Simulation summary

Si(100)-(2×1):Cl with one Cl on each dimer atom, etch step (*Ge)SiCl3 + Cl(g) → *Ge• + SiCl4(g) (Cl• breaking the last Si-Ge back bond, from the Si side; once the site has reacted with 2 Cl2; Ge in place of two of the site's Si neighbours), surface unit cell of 1.18 nm²
functional: r2SCAN+rVV10
remark: includes the strain of a crowded layer
r(Si-Cl) at the TS, bond formed: 3.01 Å
r(Si-Ge) at the TS, bond broken: 2.73 Å
ω$_{imag}$ at the TS, lower bound on its absolute value: 260 1/cm